{"compound": "CdPbO3", "space_group": "R32, #155", "system": "on the lattice of CdSnO3", "method": "DFT (PBE)", "remark": "doubtful", "density of states within about 0.2 eV of the Fermi energy [states/eV per atom]": 0.066}
{"compound": "SrTi2ZrO6", "space_group": "P4/mmm, #123", "method": "DFT (PBEsol)", "density of states within about 0.2 eV of the Fermi energy [states/eV per atom]": 0.470}
{"compound": "Ni6BSi2", "space_group": "P-62m, #189", "method": "RPBE", "density of states within about 0.2 eV of the Fermi energy [states/eV per atom]": 0.444}
{"compound": "WVO4", "space_group": "Cmmm, #65", "method": "DFT (PBE)", "density of states within about 0.2 eV of the Fermi energy [states/eV per atom]": 0.443, "degree of spin polarisation around EF [%]": 58.85, "maximum atom-resolved spin moment [Bohr magnetons]": 1.676}
{"compound": "ordered IrSi0.25Ge0.75", "space_group": "Cm, #8", "system": "on the lattice of Co4SiGe3", "method": "PBE+rVV10L", "density of states within about 0.2 eV of the Fermi energy [states/eV per atom]": 0.344}
{"compound": "NbReS2Se2", "space_group": "R3m, #160", "system": "+3% biaxial strain in the (0001) plane", "method": "LDA (VWN)", "remark": "doubtful: the average over energy may be far from the value at the Fermi level itself, and can even change the other way", "density of states within about 0.2 eV of the Fermi energy [states/eV per atom]": 0.658}
{"compound": "NbSSe", "space_group": "P6_3mc, #186", "system": "at 1 GPa", "method": "r2SCAN+rVV10", "density of states within about 0.2 eV of the Fermi energy [states/eV per atom]": 0.911}
{"compound": "SbNbS4", "space_group": "P-6m2, #187", "system": "+2% biaxial strain in the (0001) plane, other dimensions held", "method": "DFT-LDA", "density of states within about 0.2 eV of the Fermi energy [states/eV per atom]": 0.684, "E_strain [meV atom⁻¹]": 9.019, "mean in-plane normal stress in the tension-positive convention [GPa]": 3.710}
{"compound": "ScZrH4", "space_group": "R-3m, #166", "method": "DFT (PBEsol)", "density of states within about 0.2 eV of the Fermi energy [states/eV per atom]": 0.252}
{"compound": "Ta2NbN3", "space_group": "P-62m, #189", "method": "r2SCAN meta-GGA", "density of states within about 0.2 eV of the Fermi energy [states/eV per atom]": 0.109}
{"compound": "Zn2Al3", "space_group": "C2/m, #12", "system": "+2% biaxial strain in the (100) plane, other dimensions held", "method": "DFT (PBEsol)", "density of states within about 0.2 eV of the Fermi energy [states/eV per atom]": 0.359, "E_strain [meV atom⁻¹]": 6.252, "mean in-plane normal stress in the tension-positive convention [GPa]": 3.348}
{"compound": "K2AgTlI6", "space_group": "Fm-3m", "system": "at 2 GPa", "method": "PW91", "density of states within about 0.2 eV of the Fermi energy [states/eV per atom]": 0.264}